{"compound": "ZrNI on MgAl2Se4", "method": "HSE06 with r2SCAN's spin-orbit shift", "computed lower sheet's gap [eV]": 2.101, "computed upper sheet's gap [eV]": 1.168}
{"compound": "AlₓGa₁₋ₓN (x = 0.0625)/InₓGa₁₋ₓN (x = 0.3125) interface grown on ZnO(0001)", "method": "HSE06 + SOC", "electron barrier from the first layer into the second [eV]": -0.811, "computed first layer's gap [eV]": 3.141, "computed second layer's gap [eV]": 1.977}
{"compound": "interface between ScCo and Ge(110)", "method": "r2SCAN with HSE06 band edges", "remark": "this method failed its lab check", "electron barrier [eV]": 0.44, "hole barrier [eV]": 0.21}
{"compound": "P4̄3n Ag₃PO₄(110)/Imma NiFe₂O₄(100) [spinel (110)] interface", "method": "r2SCAN+rVV10", "work of separation [J/m²]": 1.30, "shortest distance across [Å]": 2.11, "interface dipole [eV]": -1.10}
{"compound": "Pm3̄m Ni₃Ge(111)/Fm3̄m CaF₂(111) interface", "method": "r2SCAN+rVV10", "shortest distance across [Å]": 2.18, "interface dipole [eV]": 0.95}
{"compound": "crystalline Nb3Pd on amorphous HfO2", "method": "r²SCAN", "remark": "a learned potential made the glass", "work function of the parted electrode [eV]": 4.231, "unrelaxed work of separation [J/m²]": 2.954}
{"compound": "SiₓGe₁₋ₓO₂ (x = 0.6)/GaN interface", "method": "r2SCAN with hybrid band edges", "remark": "a learned potential made the glass", "hole barrier [eV]": 2.886}
{"compound": "interface between Sr(111) and Sc-terminated ScB₂(112̄1)", "method": "r2SCAN+rVV10", "work of separation [J/m²]": 1.41, "work of adhesion (at most twice the metal's surface energy) [J/m²]": 0.86, "contact angle [degrees]": 0, "spacing [Å]": 2.28}
{"compound": "BeZn on amorphous ZrO2", "method": "r2SCAN with HSE06 band edges", "remark": "a learned potential made the glass; doubtful", "hole barrier [eV]": 4.176}
{"compound": "interface between SrVO₃ and GaN(0001̄)", "method": "r²SCAN", "interface energy [J/m²]": 0.73}
{"compound": "Pnma Ni₃B(010)/P6₃mc BeO(101̄0) interface", "method": "r2SCAN+rVV10", "shortest distance across [Å]": 1.93, "interface dipole [eV]": 0.60}
{"compound": "I4/mmm TiAl₃(101) on top of Ia3̄ La₂O₃(110)", "method": "r2SCAN+rVV10 with HSE06 band edges", "remark": "this method failed a lab check: a barrier's change between two metals on one substrate", "electron barrier [eV]": 0.97, "hole barrier [eV]": 3.94}